| Formula | Case | Method | Remark | Infrared intensity per cell for polarization perpendicular to the surface [km/mol] |
|---|---|---|---|---|
| α-cristobalite SiO2(101) surface with 4.9 single silanol groups per nm² | band of the bend of OH bonded to Si (the lower in wavenumber of 2 such; one mode per cell) at the reacting site after the step O-SiMe3* + SiH(NMe2)3 → O-SiH(NMe2)2* + SiMe3(NMe2) (earlier: SiMe3(NMe2) binds at O-H and loses NMe2 as HNMe2), computational cell 1.6 nm² in area | DFT-PBEsol | not checked against measurements; the product may have lower forms | 2.8 |
| clean, 2×1-reconstructed (001) face of silicon | band of the antisymmetric Si-H stretch of SiH2 bonded to C and Ge (one mode per cell) at the reacting site after the step SiH3CH3(g) → SiH2CH3* + H* (at neighbouring atoms of two dimers in one row (bare Si and bare Ge)), computational cell 2.4 nm² in area | r2SCAN+rVV10 | not checked against measurements; the product may have lower forms | 3.4 |